With vdW-DF-cx, we obtain for HPTe₃ (space group No. 148) a N(E) within ~0.2 eV of EF of 0.482 states/eV per atom.